Simulation summary

- KTiPBr (R3m, No. 160): DFT (LDA) (remark: doubtful: it includes the strain energy of another functional's geometry) formation energy -1.03 eV per atom
- ordered HfS1.5Se0.5 (P3m1, No. 156), under 8 GPa: PET-OMAD-S+D3(BJ) (machine-learned potential) volume 18.4 Å³ per atom